## Co6NiRh (P-6m2)
r2SCAN results
bulk modulus B_0: 228 GPa

## Cs2Sc2TiS6 (C2/m)
r2SCAN+rVV10 results
Cs 5p PDOS per atom integrated over occupied states: 6.0
cesium 5p band centre (filled states only, valence band top at zero): -8.41 eV
Sc 3d PDOS per atom integrated over occupied states: 1.6
Ti 3d PDOS per atom integrated over occupied states: 2.5
S 3p PDOS per atom integrated over occupied states: 4.9
sulfur 3p band centre (filled states only, valence band top at zero): -2.13 eV

## La5Ni5Cu2 (C2/m)
r2SCAN results
colour parameter L*: 79
CIELAB a*: 1
CIELAB b*: 0.00
C*: 1

## CaFe4Al8 (I4/mmm)
r2SCAN results
slope of ln(magnetic moment) vs. ln(volume): 1.68
bulk modulus under hydrostatic loading: 100 GPa

## BaFeP2O7 (P21/c)
r2SCAN+U results
elastic constant C11: 103 GPa
elastic constant C12: 48.3 GPa
elastic constant C13: 42.2 GPa
elastic constant C22: 144 GPa
elastic constant C23: 43.7 GPa
elastic constant C33: 87.6 GPa

## CdZnS2 (Pmn21)
r2SCAN results
formation energy: -0.88 eV/atom

## ScZr5C6 (C2/m)
r2SCAN results
bulk modulus B_0: 217 GPa

## Ba2Sr (Cm)
r2SCAN results
average volume per atom: 63.5 Å^3/atom